Calculated properties

compound & symmetry & theory & remark & energy of mixing from LaCd2 and LaZn2 in the P6/mmm structure [meV/atom] \\
\hline
LaZnCd & P63/mmc & rSCAN & doubtful: it includes the strain energy of another functional's geometry & 25.67 \\